Computed values

crystal & case & functional & remark & log10 of the total one-step unimolecular decomposition rate by way of monomers in s⁻¹ (400 °C) \\
\hline
gaseous Cu(iPr-amd) & 10 Pa in 100 Pa of N2, iPr-amd: N,N'-diisopropylacetamidinate & unimolecular rate theory on CCSD(T)//PBE0-D3(BJ) & the same calculation in ωB97M-V missed its lab check on main-group rates; the vapour is mostly oligomers, which may decompose faster; faster routes may be missing & -1.0 \\